First-principles data

- cerium-doped P6₃mc ZnO with 2.08% substitution on the zinc sublattice (8.8×10²⁰ dopant atoms/cm³), q = 0 dopants in a periodic supercell, undoped-host r2SCAN lattice parameters, site symmetry Cs, scalar-relativistic: DFT-r2SCAN (remark: not checked against measurements; another form is close in energy, and other methods may prefer it; the relaxation didn't fully converge) impurity scattering potential for electrons (rms matrix element times cell volume) at q = 0.60 Å⁻¹ and 1.05 eV from the conduction band edge 38 eV Å³
- α-Ga2O3 (R-3c) with Sn at 6.25% of the Ga positions and a dopant density of 2.6 × 10²¹ /cm³, periodic charge-neutral doping, pristine r2SCAN lattice constants, SOC not included: LAK on r2SCAN geometries (remark: not checked against measurements) impurity scattering potential for electrons (rms matrix element times cell volume) at q = 0.86 Å⁻¹ and 1.91 eV from the conduction band edge 85 eV Å³
- 2H-MoS2 (P63/mmc) with Te on 2.08% of the S sites (7.7×10²⁰ cm⁻³), bulk layered crystal, periodic array of neutral dopants, at the undoped r2SCAN+rVV10 lattice, no spin-orbit coupling: LAK on r2SCAN+rVV10 geometries (remark: not checked against measurements) impurity scattering potential for electrons (rms matrix element times cell volume) at q = 1.32 Å⁻¹ and 0.00 eV from the conduction band edge 62 eV Å³
- MgZnO2 (Pmc21) with Zr on 3.12% of the Mg sites (6.6×10²⁰ cm⁻³), ordered alloy, periodic array of neutral dopants, at the undoped r2SCAN lattice, no spin-orbit coupling: TASK on r2SCAN geometries (remark: not checked against measurements) impurity scattering potential for electrons (rms matrix element times cell volume) at q = 0.56 Å⁻¹ and 0.78 eV from the conduction band edge 110 eV Å³
- Si3Ge (P-4m2) with Pb on 3.12% of the Ge sites (3.8×10²⁰ cm⁻³), ordered alloy, periodic array of neutral dopants, at the undoped r2SCAN lattice, no spin-orbit coupling: DFT-r2SCAN (remark: not checked against measurements) impurity scattering potential for electrons (rms matrix element times cell volume) at q = 0.57 Å⁻¹ and 0.21 eV from the conduction band edge 17 eV Å³
- tin-doped P6₃mc InN with 1.39% substitution on the indium sublattice (4.5×10²⁰ dopant atoms/cm³), periodic charge-neutral doping, pristine r2SCAN lattice constants, SOC not included: LAK on r2SCAN geometries (remark: not checked against measurements) impurity scattering potential for electrons (rms matrix element times cell volume) at q = 0.37 Å⁻¹ and 0.90 eV from the conduction band edge 43 eV Å³
- Te-site-doped CdTe (F-43m) with 2.3×10²⁰ I atoms per cm³ (1.56% of that sublattice), periodic dopant array, charge state q = 0, cell fixed to the undoped r2SCAN+rVV10 lattice, no SOC: DFT-r2SCAN (remark: not checked against measurements) impurity scattering potential for electrons (rms matrix element times cell volume) at q = 0.42 Å⁻¹ and 0.82 eV from the conduction band edge 68 eV Å³
- InAs (F-43m) with Y on 3.12% of the In sites (5.6×10²⁰ cm⁻³), periodic array of neutral dopants, at the undoped r2SCAN+rVV10 lattice, no spin-orbit coupling: DFT-r2SCAN (remark: not checked against measurements) impurity scattering potential for electrons (rms matrix element times cell volume) at q = 0.90 Å⁻¹ and 1.27 eV from the conduction band edge 110 eV Å³
- Sb-site-doped GaSb (F-43m) with 5.5×10²⁰ P atoms per cm³ (3.12% of that sublattice), periodic dopant array, charge state q = 0, cell fixed to the undoped r2SCAN+rVV10 lattice, no SOC: LAK on r2SCAN geometries (remark: not checked against measurements) impurity scattering potential for electrons (rms matrix element times cell volume) at q = 0.89 Å⁻¹ and 0.14 eV from the conduction band edge 110 eV Å³
- InAs (F-43m) with N on 6.25% of the As sites (1.1×10²¹ cm⁻³), periodic array of neutral dopants, at the undoped r2SCAN+rVV10 lattice, no spin-orbit coupling: TASK on r2SCAN geometries (remark: not checked against measurements) impurity scattering potential for electrons (rms matrix element times cell volume) at q = 1.03 Å⁻¹ and 1.19 eV from the conduction band edge 130 eV Å³
- Si3Ge (space group P-4m2) in which Bi replaces 1.04% of the Si atoms (3.8×10²⁰ cm⁻³), ordered alloy, neutral dopants (periodic supercell), site neighbored by 2 Si and 2 Ge, pristine r2SCAN lattice, site symmetry mm2, spin-orbit coupling excluded: TASK on r2SCAN geometries (remark: not checked against measurements; another form is close in energy, and other methods may prefer it) impurity scattering potential for electrons (rms matrix element times cell volume) at q = 0.57 Å⁻¹ and 0.21 eV from the conduction band edge 66 eV Å³